{"formula": "CuAu-type In0.5Ga0.5As", "case": "sodium diffusing interstitially, an ordered alloy, path: the lowest for long-range travel within one plane, charge +1", "xc": "HSE06", "remark": "a rival form or path lies close; not checked against measurements", "ΔVm (> 0 if the migration barrier rises under compression) [Å3]": 3.4, "∂Em/∂ε_biax in the (001) plane, tensile strain positive [meV/%]": -10, "(∂Em/∂ε)_min over orientations, uniaxial stress along [100] in the tetragonal setting, tension positive [meV/%]": -33, "(∂Em/∂ε)_max over orientations, uniaxial stress along [100] in the tetragonal setting, tension positive [meV/%]": 23}
{"formula": "cubic Y2O3", "sg": "#206", "case": "vacancy-assisted diffusion of substitutional aluminum on yttrium sites, path: the lowest for long-range travel, charge -3", "xc": "HSE06", "remark": "a rival form or path lies close; not checked against measurements", "ΔVm (> 0 if the migration barrier rises under compression) [Å3]": 8.6, "dE_m/dε for in-plane biaxial strain, (001) plane (ε > 0 in tension, min. over orientations) [meV/%]": -156, "dE_m/dε for in-plane biaxial strain, (001) plane (ε > 0 in tension, max. over orientations) [meV/%]": 56, "lowest (signed) strain coefficient of the migration energy among orientations, under uniaxial tension along [110] [meV/%]": -91, "upper limit over orientations of the slope of hopping barrier versus tensile strain, uniaxial loading along [110] [meV/%]": 137}
{"formula": "alpha-Al2O3", "sg": "R-3c", "case": "Zn migration by the vacancy mechanism, path: the lowest for long-range travel along one line, on Al's site, paired with a vacancy of Al, charge -4", "xc": "HSE06", "remark": "the pair may not be bound; a rival form or path lies close; not checked against measurements", "ΔVm (> 0 if the migration barrier rises under compression) [Å3]": 4.4, "∂Em/∂ε_biax in the (001) plane, tensile strain positive [meV/%]": -148, "lowest (signed) strain coefficient of the migration energy among orientations, under uniaxial tension along [100] [meV/%]": -151, "upper limit over orientations of the slope of hopping barrier versus tensile strain, uniaxial loading along [100] [meV/%]": 32}
{"formula": "Cu", "sg": "Fm-3m", "case": "Ga migration by the vacancy mechanism, path: the lowest for long-range travel, on Cu's site, paired with a vacancy of Cu", "xc": "RPBE", "remark": "a rival form or path lies close; the same calculation in PBEsol missed its lab check", "ΔVm (> 0 if the migration barrier rises under compression) [Å3]": 1.9, "dE_m/dε for in-plane biaxial strain, (111) plane (ε > 0 in tension, min. over orientations) [meV/%]": -23, "dE_m/dε for in-plane biaxial strain, (111) plane (ε > 0 in tension, max. over orientations) [meV/%]": -15, "lowest (signed) strain coefficient of the migration energy among orientations, under uniaxial tension along [100] [meV/%]": -53, "upper limit over orientations of the slope of hopping barrier versus tensile strain, uniaxial loading along [100] [meV/%]": 23}